ordered GaSe0.5S0.5 in P6_3mc by PBEsol+D3 => formation energy from the elements -0.67 eV atom⁻¹
InGaAlP3 in P3m1 by DFT (r2SCAN) => formation energy from the elements -0.51 eV atom⁻¹
MnFe2Ni3 in P2/m by PW91 (remark: doubtful: it includes the strain energy of another functional's geometry) => formation energy from the elements -0.03 eV atom⁻¹
CoPbGe2O7 in Cmcm by PBE+U => formation energy from the elements -1.62 eV atom⁻¹
4H-ZnS in P6_3mc, initial space group P63mc, form 1 by DFT (PBE) => formation energy from the elements -0.82 eV atom⁻¹; vs observed: ZnS (sphalerite, F-43m): formation enthalpy = -206 kJ/mol (298 K)
CuPt-ordered In0.5Al0.5P in R3m by PET-OMAD-S (machine-learned potential) => formation energy from the elements -0.36 eV atom⁻¹
TiZr2NbN4 in Cmmm by PET-MAD-S 1.6 (machine-learned potential) => formation energy from the elements -1.72 eV atom⁻¹
Pb3HfZrRuO9 in P3m1 by MACE-MPA-0 (machine-learned potential) => formation energy from the elements -2.13 eV atom⁻¹
ordered Cd0.5Hg0.5Te in P3m1 by WC (remark: doubtful: it includes the strain energy of another functional's geometry) => formation energy from the elements -0.22 eV atom⁻¹
MnFePdNi5 in Pmm2 by PET-OMat-S (machine-learned potential) => formation energy from the elements -0.10 eV atom⁻¹
Ca3MnReS7 in I4mm by revPBE (remark: doubtful: it includes the strain energy of another functional's geometry) => formation energy from the elements -1.00 eV atom⁻¹
K2AgBiI6 in Fm-3m by PET-OMAD-S (machine-learned potential) => formation energy from the elements -0.89 eV atom⁻¹
Cd2SO in P4/mmm by SevenNet-0 (machine-learned potential) => formation energy from the elements -0.61 eV atom⁻¹
ordered Mg0.5Cd0.25Zn0.25O in Pmm2 by DFT (PBEsol) => formation energy from the elements -1.93 eV atom⁻¹
Y3Ni2Al7 in R-3m by DFT (PBE) => formation energy from the elements -0.58 eV atom⁻¹
ordered AlSe0.5S0.5 in P3m1 by DFT (r2SCAN) (remark: doubtful: it includes the strain energy of another functional's geometry) => formation energy from the elements -0.92 eV atom⁻¹